Calculated properties

| Compound | Symmetry | Method | Result |
|---|---|---|---|
| Ag₂Zn₃ | R3̄m, no. 166 | r²SCAN | number of electrons in occupied 4d states per Ag atom 9.9; band center ε_4d − E_F of occupied Ag states -5.36 eV; number of electrons in occupied 3d states per Zn atom 10; band center ε_3d − E_F of occupied Zn states -7.80 eV |
| Sr₃SbP | P2₁/c, no. 14 | r2SCAN+rVV10 | B_0 35 GPa |
| La2Ag3AuGa4 | P-4m2 | r²SCAN | reflectivity for light of wavelength 450 nm 45 %; reflectivity for light of wavelength 550 nm 57 %; reflectivity for light of wavelength 633 nm 61 %; reflectivity for light of wavelength 650 nm 62 % |
| Ba₂MgCu₂ | R3̄m, no. 166 | r2SCAN+rVV10 | modulus of the magnesium nuclear quadrupole coupling e²Qq/h 11.9 MHz; highest pure quadrupole resonance frequency of magnesium 3.56 MHz; electric field gradient V_zz at Cu 5.27 ×10²¹ V/m²; (V_xx − V_yy)/V_zz at the Cu site 0.00; modulus of the copper nuclear quadrupole coupling e²Qq/h 28.0 MHz; highest pure quadrupole resonance frequency of copper 14.0 MHz |
| Ag₂BiAlS₄ | Pmn2₁, no. 31 | r2SCAN shifted to the HSE06 gap + spin-orbit coupling | calculated blueshift of the absorption onset from the bandgap 0.27 eV; absorption threshold for vertical transitions at α = 10 μm⁻¹ 2.20 eV; η_max of an ideal 0.5 μm thick solar cell (direct transitions only) 19.0 % |
| Hf₆IrBi₂ | P6̄2m, no. 189 | r²SCAN | real relative permittivity (n² − k²) at 633 nm 2.3; imaginary dielectric function ε_2(633 nm) 25 |
| C₂₄H₁₈Cl₂N₄O₂ | P1̄, no. 2 | r2SCAN+rVV10 shifted to the HSE06 gap | refractive index at 589 nm in a direction 32° from the a axis 1.66; refractive index (589 nm, 19° from c) 2.31; principal refractive index at 589 nm (34° from b) 3.75 |
| TiRuGe | P6̄2m, no. 189 | r²SCAN | volume 14.9 A^3/atom |
| ScAgGaSn | Pmmm, no. 47 | r²SCAN | imaginary dielectric function ε_2 (interband only) at 3 eV 12; imaginary dielectric function ε_2 (interband only) at 5 eV 8.2 |
| Y₂InSn₂ | P4/mbm, no. 127 | r²SCAN | imaginary dielectric function ε_2 (interband only) at 3 eV 15; imaginary dielectric function ε_2 (interband only) at 5 eV 6.5 |
| Sc₄AuAsTe₂ | P2/m, no. 10 | r²SCAN | volume 23.4 A^3/atom |
| KHPO3F | P21 | r²SCAN | average Bader volume per K atom 20.0 Å3; average Bader volume per H atom 1.2 Å3; average Bader volume per P atom 3.0 Å3; average Bader volume per O atom 18.7 Å3; average Bader volume per F atom 16.1 Å3 |